Computed values

Q: What does RPBE give for a 6-atom Ru cluster on Ru(0001) (unreacted with the surface) (remark: the same calculation in r2SCAN+rVV10 missed its lab check)?
A: The energy of the heaped or upright form less the flat-lying form is 1.33 eV.

Q: What does r²SCAN+rVV10//rev-vdW-DF2 give for Mo(CH2CHCH2)Cp(CO)2 adsorbed on Mo(110) precovered with 1.7 CH2CHCH2 per nm² (1.75 nm² cell) (remark: the same calculation in rev-vdW-DF2 missed its lab check on clean surfaces; an adsorbed state may be short-lived)?
A: The adsorbate binding energy (negative = attractive) is -5.30 eV.

Task: estimate the LDA on r²SCAN+rVV10 geometries result for a free-standing (100) film of 6 cation layers cut from body-centred tetragonal (P42/mnm) GaN (2 HF adsorbed per side per 35 Å², (2×1) surface unit cell, indices of the 5.5 × 5.5 × 3.2 Å bulk cell) (remark: not checked against measurements; sensitive to the arrangement of H).
Answer: magnitude of the vacuum-level step across the film 0.00 eV

Task: estimate the harmonic transition-state theory on RPBE//rev-vdW-DF2 result for RhCl(CO)2(ads) → Rh(CO)2(ads) + Cl(ads) on Rh(111) at a NH precoverage of 4.0 nm⁻² (slab cell with a surface area of 1.01 nm²) (remark: may be too fast, as any rise to the separated fragments isn't counted).
Answer: base-10 logarithm of the forward reaction rate constant in s⁻¹ at 200 °C 8.9, base-10 logarithm of the forward reaction rate constant in s⁻¹ at 300 °C 9.7, base-10 logarithm of the forward reaction rate constant in s⁻¹ at 400 °C 10.2 and log10 of the reactive sticking probability at 300 °C, assuming no blocking by the layer 0.0

Task: estimate the ωB97M-V/SMD//B3LYP-D4 with no outer waters result for the aqueous [SnCl6]²⁻ ion (geometry: octahedral, multiplicity: 1).
Answer: IAO charge on Sn 1.26 e and IAO charge per coordinated Cl (avg.) -0.54 e

Task: estimate the r²SCAN-D4/SMD//B3LYP-D4 result for the aqueous oxidation of the Si-H bond of Si(SiH3)3-H (a cluster model of silicon) by peracetic acid with HF (3 further explicit waters, etchant at 1 mol/L, its parts already together, one-step oxidation) (remark: this method missed its lab check; the change with temperature is unreliable; B3LYP-D4 and ωB97M-V disagree, so the saddle may be misplaced).
Answer: log10 of the reaction rate per bond in 1/s from the Eyring equation at 80 °C with the preassociated etchant complex at 1 M 0.4

Task: estimate the B3LYP-D4/C-PCM result for the third transition state in the aqueous cleavage of the Si-N bond of Si(NHSiH3)3-NH2 (a cluster model of silicon nitride) by water (helped by ethylenediamine) (3 further explicit waters, etchant at 1 mol/L, associative path; at this point: Si-N breaks).
Answer: Si(central)–N(leaving) bond length 2.522 Å and imaginary frequency (absolute value) 118 cm^-1

Task: estimate the r²SCAN result for the point defect O_i in Al5W (#182).
Answer: relaxation volume in a 216-site supercell 7.1 Å3 and distance from the point-defect atom to the closest aluminum atom 1.83 Å

Task: estimate the LAK ΔSCF on r²SCAN geometries result for the nearest metal to an H on metal at interstitial H (charge -1) in a-InGaO (In:Ga = 1:1) (remark: not checked against measurements; a learned potential made the glass; some sites include a lasting rearrangement of the glass; most sites probably have a lower form).
Answer: Ga 2p binding energy shift scatter (1σ, 10 sites where the selected atom is Ga) 0.18 eV and In 3d binding energy shift scatter (1σ, 6 sites where the selected atom is In) 0.35 eV

Task: estimate the HSE result for one added water molecule (whole or as two hydroxyls) in amorphous In-Ga-Zn oxide (In:Ga:Zn = 10:1:1) (at a site beside a void where it rests at charge 0 as two hydroxyls, with O bonded to In at 2.12 Å, In at 2.14 Å, and O bonded to In at 2.12 Å, In at 2.18 Å, Fermi level at the conduction band minimum, against water vapour) (remark: a learned potential made the glass; not checked against measurements, and a related check on crystals missed; without dispersion; one site in one model).
Answer: ΔE_f (charge 0) -1.20 eV

Task: estimate the B2GP-PLYP-D3(BJ)//ωB97X-D3(BJ) result for the unimolecular decomposition of Ru(O)H2(g) to RuH2(g) and O(g) (remark: not checked against measurements).
Answer: D_0 5.31 eV

Q: What does r²SCAN give for the Si_Hf–Ti_Hf pair in baddeleyite-type HfO2 (charge 0, C1 symmetry, local vibrational mode: the 2nd highest of 2, mainly a stretch of O-Si) (remark: may lie within the host's longitudinal optical band)?
A: The fractional contribution to the kinetic energy of the mode from one oxygen atom located 1.66 Å from the defect silicon is 0.55, the mode kinetic energy fraction on the defect Si is 0.26 and the fractional contribution to the kinetic energy of the mode from one oxygen atom located 1.72 Å from the defect silicon is 0.04.

Q: What does r²SCAN on r²SCAN+rVV10 geometries give for fluorine substituted for oxygen at the 180° domain wall on the (11-20) plane of LiNbO3 (space group R3c) (Y wall, defect charge +1, fractional position (0.875, 0.25, 0.625) in the non-polar parent's rhombohedral cell, areal density one defect per 82 Å²) (remark: not checked against measurements)?
A: The DW migration barrier, defect-free, same wall area is 0.214 eV.

Q: What does transition-state theory on r²SCAN+rVV10 give for a single Mo adatom on W(110) with Pt in a quarter of its top layer (remark: not checked against measurements; the added element's arrangement is assumed; the prefactor is assumed, and may be tenfold off)?
A: The atomic exchange rate per path, adatom with surface atom, at 25 °C is 5.2e-08 s⁻¹, the atomic exchange rate per path, adatom with surface atom, at 100 °C is 0.00049 s⁻¹, the atomic exchange rate per path, adatom with surface atom, at 250 °C is 16 s⁻¹ and the atomic exchange rate per path, adatom with surface atom, at 400 °C is 5200 s⁻¹.

Task: estimate the r²SCAN-D4//ωB97X-D3(BJ) (ωB97X-V for some structures) result for the addition channel of the gas-phase WOF4 + NH3 reaction leading to W(NH2)(OH)F4 (remark: not checked against measurements).
Answer: activation enthalpy at 298 K relative to the separated reactants on the singlet surface 93.3 kJ/mol

Q: What does r²SCAN+rVV10 give for the reaction SiH2Cl2(g) → SiHCl2* + H* (dissociative adsorption; SiHCl2 goes to the P atom and H to the Ge atom) at the two atoms of one dimer (bare Ge and bare P) on clean Ge(001)-2×1 (2.56 nm² cell) (remark: not checked against measurements)?
A: The pre-reaction adsorption energy, negative when bound is -0.50 eV and the energy change on going from the separated reactants to the product is -1.52 eV.

Q: What does HSE06 on r²SCAN geometries give for slip by 1/2[1-10] on (111) in BN (F-43m) (in the shuffle set) (remark: not checked against measurements)?
A: The γ_us (normal relaxation only) is 7792 mJ/m².

Q: What does GGA-PBEsol give for rutile TiO2 with 2 Zn for Ti and 2 O vacancies in 8 formula units (lowest arrangement found, stress-free, space group P1, the ideal rutile cell's axes a ≤ b, single domain at 0 K and fixed strain) (remark: the same calculation in r2SCAN+rVV10 missed its lab check; the rutile cell is probably only metastable; the cell is polar, so this may be a frozen ferroelectric's response; undoped rutile TiO2 comes out much too soft)?
A: The mean zero-frequency dielectric permittivity ε(0) is 33.2, the a-axis static dielectric constant is 37.1, the ε_b(0) is 36.7 and the total (ionic + electronic) dielectric constant in the c direction is 25.7.

Q: What does PBEsol ΔSCF on r²SCAN geometries give for Ga on Al's site next to a vacancy of Al in alpha-Al2O3 (R-3c) (charge -3, atom: Ga with 6 O at 1.80 to 2.18 Å, part of the defect) (remark: such values missed their lab check, which had only other elements)?
A: The Ga 2p core-level binding energy shift relative to substitutional Ga on the Al site in charge state 0 is -1.10 eV.

Q: What does HSE give for a Si dangling bond (backed by three Si, a centre of the Pb family) near the interface of Si4O5N2 on a Si(001) substrate (in the silicon, 0.9 Å away from interface 1) (remark: one site in one model)?
A: The net spin polarization N↑ − N↓ in charge state +1 is 0.00 μ_B, the length of the shortest bond formed by the Si atom, with Si, in the +1 charge state is 2.293 Å and the intrinsic atomic orbital charge, Si atom, q = +1 is 0.20 e.

Task: estimate the LDA on r²SCAN+rVV10 geometries result for Sr on the Zr sublattice at the 180° domain boundary on (010) in polar orthorhombic ZrO2 (Pca2_1, No. 29) (DW type: locally Pbca with tetragonal pattern inverted and no polar-layer offset, charge: -2, defect position in nonpolar parent cell: (0, 0, 0), DW area per defect: 54 Å², DW motion: O through the cation plane) (remark: not checked against measurements).
Answer: DW migration barrier, defect-free, same wall area 0.690 eV

Task: estimate the PBEsol on r²SCAN geometries result for Si on N's site in HfN (Fm-3m) (remark: not checked against measurements).
Answer: defect formation energy of dissolved Si, chemical potentials set by bulk Si and N2 5.97 eV

Task: estimate the r²SCAN+rVV10 + SOC result for the vacancy V_Mo in free-standing ML 2H-MoS2 (2% tensile biaxial strain) (remark: such values missed their lab check).
Answer: donor level (1+/0) above E_v -0.32 eV, donor level (1+/0) below E_c 1.60 eV, defect level ε(+1/0) with respect to the vacuum level -6.33 eV, acceptor level (0/1-) above E_v 0.66 eV, acceptor level (0/1-) below E_c 0.63 eV and defect level ε(0/-1) with respect to the vacuum level -5.35 eV

Q: What does ωB97M-V//r²SCAN+rVV10 give for the reaction Al* + 3 F* + C2H6(g) → Al vacancy + AlF2(C2H5)(g) + HF(g) at a top Al atom (originally bonded to 5 F) on amorphous AlF3 (1.39 nm² cell) (remark: r2SCAN+rVV10 missed its lab check on which materials etch; one site of one small amorphous model)?
A: The net reaction energy per atom removed is 5.99 eV.